Computed values

Task: estimate the DFT-LDA result for the (10-10) surface of trigonal La1 N2 V1 [#152] (thickness t = 6.4 Å) (remark: doubtful: it includes the strain energy of another functional's geometry).
Answer: E<sub>surf</sub> 1.85 J m⁻²

Task: estimate the r2SCAN+D3(BJ) result for the (100) surface of tetragonal Al1 Ca1 Zn3 [#107] (thickness t = 10.4 Å).
Answer: E<sub>surf</sub> 1.25 J m⁻²

Q: What does r²SCAN give for the (001) surface of orthorhombic Ge1 Nb1 Pt1 [#62] (thickness t = 3.7 Å)?
A: The E<sub>surf</sub> is 1.68 J m⁻².

Q: What does optB88-vdW give for hexagonal Au1 Si1 Y1 [#186] (remark: doubtful: it relaxed to a cell whose proportions differ from the given one's by over 8%)?
A: The DOS near E<sub>F</sub> (about ±0.2 eV) is 0.443 states/eV per atom.

Task: estimate the r2SCAN+rVV10 result for trigonal Ni1 Ru1 [#156].
Answer: enthalpy of formation 0.16 eV per atom

Task: estimate the DFT-LDA result for V<sub>Ga</sub><sup>0</sup> (site 4 of 6) in rhombohedral As7 Ga6 In1 [#160] (42-atom supercell) (remark: doubtful: the moment doesn't fit the electron count, so bands are partly filled on this k-mesh).
Answer: total magnetization of the cell 0.839 μ_B and maximum local spin moment 0.100 μ_B

In experiments on Fe3Al (Fm-3m), the ordered moment is 1.46 μB (for Fe, Fe II site, average).
Task: estimate the r2SCAN+SOC result for D03-ordered Fe<sub>3</sub>Al.
Answer: DOS near E<sub>F</sub> (about ±0.4 eV) 0.771 states/eV per atom, maximum local spin moment 2.597 μ_B and maximum absolute site-resolved orbital moment m<sub>orb</sub> 0.076 μ_B

Task: estimate the r²SCAN result for Zn<sub>Al</sub> (3-fold site) in monoclinic Al3 Pd1 [#11] (1-in-36 replacement).
Answer: substitutional energy -0.06 eV

Q: What does DFT-LDA give for trigonal Al1 Si2 Sr1 [#164]?
A: The enthalpy of formation is -0.36 eV per atom.

Q: What does HSE06+D3(BJ) give for a freestanding sheet of monoclinic Br6 Cu1 Ru1 [#12] (1-layer-thick film)?
A: The magnetic moment is 0.38 Bohr magnetons per atom.

Q: What does HSE give for Ta2WN3 [P3]?
A: The DOS near E<sub>F</sub> (about ±0.4 eV) is 0.304 states/eV per atom.

Q: What does r²SCAN give for Zr<sub>Au</sub> in tetragonal Au1 Pd2 [#139] (1-in-9 replacement)?
A: The unit-cell edge length a is 2.853 Å, the c-axis lattice parameter is 11.69 Å, the ⟨d<sub>NN</sub>⟩ (dopant site, 12-fold coordination) is 2.812 Å and the volume change per atom is 0.528 %.

Q: What does HSE give for the (10-11) surface of rhombohedral Br3 Cs1 Sr1 [#148] (thickness t = 13.4 Å)?
A: The calculated bandgap is 5.18 eV.

Q: What does HSE give for the (10-11) surface of V4C3 [R-3m] (10.0 Å film) (remark: doubtful: it includes the strain energy of another functional's geometry)?
A: The E<sub>surf</sub> is 3.63 J m⁻².

Task: estimate the r²SCAN result for a neutral Zn-on-Ti antisite (site 2 of 2) in MnZnTi2O6 [R3] (40-atom cell, from the pure elements).
Answer: ΔE<sub>f</sub> 5.45 eV

Task: estimate the HSE result for Au3SnSb2 [Fmmm].
Answer: volume per atom 23.3 Å³/atom

Task: estimate the PBEsol+D3(BJ) result for the (11-20) surface of trigonal Be1 Te2 Zn1 [#156] (thickness t = 10.3 Å).
Answer: valence band maximum below the vacuum level 5.29 eV

Q: What does HSE give for tetragonal Mg1 Ti1 Zr2 [#123]?
A: The DOS near E<sub>F</sub> (about ±0.4 eV) is 0.653 states/eV per atom.

Q: What does HSE give for tetragonal ordered Cd<sub>0.5</sub>Hg<sub>0.5</sub>S [#115]?
A: The calculated E<sub>g</sub>^dir is 1.143 eV.

Task: estimate the HSE result for a (100)-cut slab of Ag2 Sn1 (roughly 7 Å in thickness, outermost Sn sites occupied by Bi) (remark: doubtful).
Answer: DOS near E<sub>F</sub> (about ±0.2 eV) 0.178 states/eV per atom

Q: What does EAM (force field) give for triclinic Cu5 Ni1 Pt1 [#1]?
A: The volume per atom is 11.6 Å³/atom.

Task: estimate the WC result for a neutral O interstitial in ZnMnAsO [P4/nmm] (32-atom cell, from the pure elements) (remark: doubtful: it includes the strain energy of another functional's geometry).
Answer: ΔE<sub>f</sub> -0.63 eV

Task: estimate the HSE result for trigonal In6 Pt1 Sr2 [#164].
Answer: DOS near E<sub>F</sub> (about ±0.2 eV) 0.451 states/eV per atom

Task: estimate the r²SCAN result for the (001) surface of La3Zn2 [I4/mmm] (9.5 Å film).
Answer: mean nearest-neighbor separation 3.161 Å, film thickness t from the outermost nuclear positions 6.902 Å and shortest nearest-neighbor distance 3.129 Å